Computed values

According to r²SCAN, O at an interstitial site in low-density amorphous InGaZnO4, ρ = 5.53 g cm⁻³ (charge -2, as an oxide ion, with O bonded to Ga at 1.88 Å, Zn at 2.00 Å, In at 2.27 Å, In at 2.37 Å) (remark: a learned potential made the glass) has a maximum harmonic wavenumber ν̃_max of the defect atoms, host held fixed of 598 1/cm and an AIM charge q(O) of that atom of -1.33 e.